DFT results

Task: estimate the MACE-MPA-0 (machine-learned potential) result for a Cl_{Te} center (site 1 of 3) in monoclinic Sn3TiS4Te4 [Cm] (1 in every 8 substituted).
Answer: ΔE_sub -1.51 eV

Task: estimate the r2SCAN+rVV10 result for Ga substituting for Al (site 3 of 3) in MnCo3Al2 [P-3m1] (1 in 12).
Answer: average DOS within approximately ±0.4 eV of the Fermi level 0.516 states/eV per atom, spin polarization around the Fermi energy 35.06 %, total magnetic moment per cell 27.11 Bohr magnetons and max. atomic spin moment ms 3.163 Bohr magnetons

Q: What does HSE06+D3 give for a 2D sheet of orthorhombic Ga2TeSe [Pnma] (2-layer)?
A: The E_vac − E_VBM is 5.66 eV.

Task: estimate the HSE result for a neutral Sn-on-Pd antisite (12-fold site) in Pd5SnGe [P4/mmm] (28-atom cell).
Answer: average DOS within approximately ±0.4 eV of the Fermi level 0.255 states/eV per atom